{"compound": "amorphous InGaZnO4", "system": "In atom (with a share of the trapped electrons; neighbours O at 2.12, 2.23, 2.25, 2.29 and 2.40 Å; nearest metal Ga at 2.90 Å; 2.04 Å from the defect) at an O vacancy (charge 0; the missing O was bonded to 2 In, 1 Ga and 1 Zn; nearest metals Ga at 1.4 Å, In at 2.0 Å, Zn at 2.5 Å, In at 2.7 Å and Zn at 3.2 Å)", "method": "LAK ΔSCF on r2SCAN geometries", "remark": "not checked against measurements; a learned potential made the glass", "EB(In 3d) − ⟨EB(In 3d, defect-free film)⟩ [eV]": -0.42}